Compound	Symmetry	Case	Functional	Result
LaPdBi	No. 216	-	r2SCAN+rVV10	relative energy of the PbFCl-type form 112 meV per atom
ZrZn	Pm-3m	(100) surface	r2SCAN meta-GGA	surface energy 1.99 J/m²